{"formula": "bare GaN(10-10)", "case": "surface Ga atom (bonded to 3 N, and to Cl of the adsorbate; 0.1 Å below the adsorbate-free surface's top heavy atom; Ga-N 1.89 to 1.99 Å, Ga-adsorbate Cl 2.25 Å; one of 2 alike) beside intact adsorbed TaCl5, coverage 1.01 per nm²", "xc": "HSE06 ΔSCF on r²SCAN+rVV10 geometries", "remark": "its lab check passed, but had no case like this; partly dissociated, with a bond stretched by over 18%; its calibration, in a metal, may not carry over", "core-level Ga 2p3/2 binding energy (from the vacuum level of the adsorbate-free surface, calibrated to one measured line) [eV]": 1122.51}